crystal; system; method; remark; result
isolated Se atom on unsupported monolayer WS2 (1H phase) with one upper-surface S vacancy; saddle-point configuration for penetration; HSE06-D3(BJ) on r2SCAN+rVV10 geometries; "bonds of the sheet break open; the guest pulls one of the sheet's atoms from its place"; theoretical gap between the highest occupied and lowest unoccupied states at Γ for a sheet supercell of 80 atoms 0.87 eV
one neon atom on suspended defect-free monolayer 1H-WS2; in its well within the opening; HSE06-D3(BJ) on r2SCAN+rVV10 geometries; -; theoretical gap between the highest occupied and lowest unoccupied states at Γ for a sheet supercell of 81 atoms 1.36 eV
one helium atom on suspended defect-free monolayer 1H-WSe2; at the bottom of the physisorption potential well; r2SCAN+rVV10; -; theoretical gap between the highest occupied and lowest unoccupied states at Γ for a sheet supercell of 81 atoms 1.68 eV
one Ne atom on free-standing monolayer 1H-WSe2 with two Se vacancies, one in each face and as close as they can be; saddle-point configuration for penetration; r2SCAN+rVV10; "bonds of the sheet break open; new bonds form within the sheet"; theoretical gap between the highest occupied and lowest unoccupied states at Γ for a sheet supercell of 79 atoms 0.63 eV
single H2 molecule on suspended single-layer h-BN containing a one-ring, six-atom vacancy with 6 singly H-terminated edge atoms; saddle-point configuration for penetration; HSE06-D3(BJ) on r2SCAN+rVV10 geometries; -; theoretical gap between the highest occupied and lowest unoccupied states at Γ for a sheet supercell of 72 atoms 5.47 eV
one He atom on free-standing monolayer 1H-MoS2 with one Mo vacancy; in its well within the opening; HSE06-D3(BJ) on r2SCAN+rVV10 geometries; -; theoretical gap between the highest occupied and lowest unoccupied states at Γ for a sheet supercell of 80 atoms 0.97 eV
pristine freestanding hexagonal SiO2 bilayer with one CO2 molecule on it; saddle-point configuration for penetration; HSE06-D3(BJ) on r2SCAN+rVV10 geometries; -; theoretical gap between the highest occupied and lowest unoccupied states at Γ for a sheet supercell of 84 atoms 7.35 eV
one H2 molecule on free-standing pristine monolayer InSe; at the bottom of the physisorption potential well; HSE06-D3(BJ) on r2SCAN+rVV10 geometries; -; theoretical gap between the highest occupied and lowest unoccupied states at Γ for a sheet supercell of 64 atoms 2.51 eV
one helium atom on defect-free free-standing single-layer hexagonal BN; at the bottom of the physisorption potential well; HSE06-D3(BJ) on r2SCAN+rVV10 geometries; -; theoretical gap between the highest occupied and lowest unoccupied states at Γ for a sheet supercell of 72 atoms 5.66 eV
one chlorine atom on defect-free free-standing single-layer hexagonal BN; saddle-point configuration for penetration; r2SCAN+rVV10; bonds of the sheet break open; theoretical gap between the highest occupied and lowest unoccupied states at Γ for a sheet supercell of 72 atoms 1.69 eV
one O atom on free-standing monolayer 1H-MoS2 with O in place of one S of the upper face; saddle-point configuration for penetration; HSE06-D3(BJ) on r2SCAN+rVV10 geometries; "bonds of the sheet break open; changing places with one of the sheet's atoms may be far easier"; theoretical gap between the highest occupied and lowest unoccupied states at Γ for a sheet supercell of 81 atoms 1.20 eV
one N2 molecule on free-standing monolayer 1H-MoS2 with one Mo vacancy; at the bottom of the physisorption potential well; HSE06-D3(BJ) on r2SCAN+rVV10 geometries; -; theoretical gap between the highest occupied and lowest unoccupied states at Γ for a sheet supercell of 80 atoms 0.90 eV